When substitutional I on the Sb site (I_Sb) in AlSb is calculated with r2SCAN+rVV10, the nearest-neighbour distance d_NN of I (neighbour: Al), charge 0 is 2.87 angstrom and the off-center displacement of I (charge state 0) is 0.14 angstrom.